Computed values

monoclinic HfO2 (space group P2_1/c), N_i–Sn_Hf, charge -1, on the O site with 3 Hf at 2.04 to 2.14 Å, atom: O with 2 Hf at 2.01 to 2.06 Å and 1 Sn at 2.19 Å, 2.2 Å from the defect / PBEsol ΔSCF on r²SCAN geometries (remark: such values missed their lab check) / O 1s BE shift referenced to the same crystallographic site in the pristine host -0.39 eV / O 1s core-level binding energy shift relative to the average over O sites in the perfect crystal -0.63 eV
amorphous indium gallium zinc oxide with an atomic ratio of In:Ga:Zn = 1:3:2, O atom (neighbours Ga at 1.85 Å (which has 4 O), Ga at 1.93 Å (4 O), Ga at 2.05 Å (5 O)), defect-free, quenched sample 2 / HSE06 ΔSCF on r²SCAN geometries (remark: not checked against measurements; a learned potential made the glass) / E_B(O 1s) − ⟨E_B(O 1s, defect-free film)⟩ 0.45 eV
melt-quenched amorphous InGaZnO4 (quench rate 3 K/ps), O atom (of a hydroxyl; neighbours Ga at 1.94 Å (which has 4 O), Zn at 2.08 Å (4 O), In at 2.46 Å (5 O); H at 0.979 Å; 0.98 Å from the defect) at interstitial H (charge -1; as a hydroxyl; nearest metals Ga at 2.4 Å, In at 2.4 Å, Zn at 2.4 Å, In at 2.7 Å and Ga at 3.4 Å) / r²SCAN ΔSCF (remark: a learned potential made the glass; metals trap two of the electrons, and in HSE06 such forms are almost never as stable as charge +1; includes a lasting rearrangement of the glass; without the cell's charged background, about 0.2 eV higher per unit of positive charge) / E_B(O 1s) − ⟨E_B(O 1s, defect-free film)⟩ 2.14 eV
amorphous indium zinc oxide with an atomic In:Zn ratio of 5:1, O atom (neighbours In at 2.09 Å (which has 4 O), In at 2.13 Å (4 O), In at 2.26 Å (6 O), In at 2.34 Å (6 O); 2.61 Å from the defect) at an O vacancy (charge +2; the missing O was bonded to 3 In and 1 Zn; nearest metals Zn at 2.5 Å, In at 2.6 Å, In at 2.7 Å, In at 2.7 Å and In at 3.0 Å) / r²SCAN ΔSCF (remark: not checked against measurements; a learned potential made the glass; without the cell's charged background, about 0.2 eV higher per unit of positive charge) / E_B(O 1s) − ⟨E_B(O 1s, defect-free film)⟩ 0.79 eV
amorphous indium gallium zinc oxide with an atomic ratio of In:Ga:Zn = 2:1:1, O atom (neighbours In at 2.08 Å (which has 5 O), In at 2.16 Å (6 O), In at 2.19 Å (6 O); 2.93 Å from the defect) at an O vacancy holding one H (charge -1; as H on metal; the missing O was bonded to 1 In and 2 Ga; nearest metals Ga at 1.8 Å, In at 2.1 Å, Ga at 2.7 Å, In at 3.2 Å and Zn at 3.3 Å) / r²SCAN ΔSCF (remark: not checked against measurements; a learned potential made the glass; it may ionize in a larger cell; metals trap two of the electrons, and in HSE06 such forms are almost never as stable as charge +1; includes a lasting rearrangement of the glass; without the cell's charged background, about 0.2 eV higher per unit of positive charge) / E_B(O 1s) − ⟨E_B(O 1s, defect-free film)⟩ -0.90 eV
SiO2 on Si(001) under 1.5% biaxial tension, O atom (bonded to 1 Si at 1.53 Å; 0.0 Å from the defect's centre; 5.5 Å into the amorphous SiO2 from the interface) at an O dangling bond (backed by one Si) (charge -1; 5.5 Å into the amorphous SiO2 from the interface) in a stack / r²SCAN ΔSCF on HSE06 geometries (remark: atoms' shifts narrowly missed their lab check; one small model of the interface) / O 1s BE shift (reference: mean peak position inside the amorphous SiO2, defect absent) -5.37 eV
amorphous gallium zinc oxide with an atomic Ga:Zn ratio of 2:1, O atom (of those within 4 Å) whose 1s level changes most at an O vacancy holding one H (charge -1; with two electrons trapped on metals) / r²SCAN ΔSCF (remark: not checked against measurements; a learned potential made the glass; without the cell's charged background, about 0.2 eV higher per unit of positive charge; some sites include a lasting rearrangement of the glass; most sites are probably less stable than at charge +1) / site-averaged O 1s CLS (6 sites, site BE minus mean O BE in the defect-free film) -0.40 eV / O 1s binding energy minus its mean over O atoms in the defect-free film, lowest of 6 sites -1.00 eV / O 1s core-level binding energy shift relative to the O average in the defect-free film (maximum over 6 sites) 0.58 eV
(101) face of alpha-cristobalite SiO2 carrying 4.9 hydroxyls per square nanometre as single silanols, O atom (in CH4GaO; bonded to H and Ga; accepting an H bond from O) of the adsorbed product of the step O-GaMe2* + H2O → O-GaMe(OH)* + CH4 (earlier: GaMe3 binds at O-H and loses Me as CH4), coverage 0.61 per nm² / HSE06 ΔSCF on r²SCAN+rVV10 geometries (remark: not checked against measurements; the product may have lower forms) / O 1s BE shift from O with 2 bonded H neighbors in H2O vapor -2.23 eV
bare (001) surface of C54-TiSi2, O atom (bonded to C and Al, and to Ti of the surface) of intact adsorbed AlMe2(OiPr), coverage 0.64 per nm² / RPBE ΔSCF on r²SCAN+rVV10 geometries (remark: not checked against measurements; the thin slab distorts; the surface is metastable, as it has a lower form; a bond of the surface opens) / core-level O 1s binding-energy shift (relative to O bonded to C and Al in gaseous AlMe2(OiPr), after adding the adsorbate-free surface's work function) -1.26 eV
B4 OZn, Mg_Zn–In_Zn, charge +1, atom: O with 1 Mg at 1.99 Å, 2 Zn at 2.01 Å and 1 In at 2.06 Å, 2.0 Å from the defect / r²SCAN ΔSCF (remark: such values missed their lab check) / O 1s core-electron binding energy shift (ΔCEBE) relative to the pristine lattice 0.78 eV / O 1s BE shift due to initial-state effects, relative to the perfect lattice 0.70 eV / core-hole screening component of the oxygen 1s XPS chemical shift vs. the defect-free crystal 0.08 eV
hexagonal La2O3 (space group P-3m1), Ge_La, charge +1, atom: O with 5 La at 2.39 to 2.85 Å, 3.6 Å from the defect / PBEsol ΔSCF on r²SCAN geometries (remark: such values missed their lab check) / O 1s BE shift referenced to the same crystallographic site in the pristine host -0.17 eV / O 1s core-level binding energy shift relative to the average over O sites in the perfect crystal -0.43 eV
clean Si(100)-p(2×2) surface with asymmetric dimers, O atom (bonded to C; one of 4 alike) of intact adsorbed Cr(CO)6, coverage 0.85 per nm² / r²SCAN ΔSCF on r²SCAN+rVV10 geometries (remark: not checked against measurements; less sure, as electrons probably drifted into a level that the hole pulls down) / O 1s binding energy shift relative to O bonded to C in gas-phase Cr(CO)6 -1.30 eV / final-state relaxation contribution to the O 1s chemical shift from oxygen bonded to carbon in the free Cr(CO)6 molecule -1.35 eV